Calculated properties

ZrTiPd2Cu2Al2 (No. 115) / r²SCAN / density of states within about 0.2 eV of the Fermi level 0.436 states/eV per atom